Calculated properties

Within LDA, Ag2 In3 Sn1 Zr2 (space group Fmmm, orthorhombic) (remark: doubtful: it includes the strain energy of another functional's geometry) is found to have a mixing energy relative to ZrAgIn2 and ZrAgSn2 in the P4/mmm structure of -17.58 meV/atom.